{"formula": "ceria (cerium(IV) oxide)", "case": "interstitial Ti", "xc": "DFT-HSE06", "remark": "this charge state isn't settled", "closest titanium–oxygen distance, charge state +5 [Å]": 1.82, "closest titanium–oxygen distance, charge state +4 [Å]": 1.85, "closest titanium–oxygen distance, charge state +2 [Å]": 2.23}
{"formula": "electron-attachment-induced fragmentation of vapor-phase ZrCl2Br2 into ZrCl2Br⁻ and neutral Br", "xc": "ωB97M-V//ωB97X-D3(BJ)", "remark": "not checked against measurements; a ground state's spin is unsure; spin-contaminated", "thermochemical reaction threshold ΔE(0 K) [eV]": 2.62}